First-principles data

Formula & Symmetry & Method & Magnetic moment per atom [μB per atom] \\
\hline
tetragonal Ti2NbMo2Cu3 & P4/mmm, tetragonal & r2SCAN & 0.00 \\
tetragonal YPt5Al2 & I4/mmm, tetragonal & r2SCAN & 0.00 \\
tetragonal SnBr2F2 & P4/mmm, tetragonal & rev-vdW-DF2 & 0.00 \\
K2B4N4S & P63/mmc & r2SCAN & 0.00 \\